| formula | space group | case | functional | remark | result |
|---|---|---|---|---|---|
| gaseous SnHCl⁻ | - | doublet, anion of: chlorohydridotin | ωB97X-D3(BJ) | - | zero-point energy E_ZP 0.151 eV |
| barium titanium oxide | P4mm, #99 | tetragonal perovskite structure, in tension along [001], other stresses relaxed | RPBE | in r2SCAN the structure is unstable, or nearly so, even before it's strained | tensile stress (true) at 1% extension 0.17 GPa; tensile stress (true) at 1.38% extension 0.23 GPa; tensile stress (true) at 1.75% extension 0.27 GPa; tensile stress (true) at 2.5% extension 0.36 GPa; tensile stress (true) at 5% extension 0.53 GPa; tensile stress (true) at 5.6% extension 0.56 GPa |